DFT results

## SnPbW₂S₈ (space group P1)
optB88-vdW results
remark: doubtful: it includes the strain energy of another functional's geometry
formation energy referenced to the Cm phases of SnWS₄ and PbWS₄: 6.803 meV atom⁻¹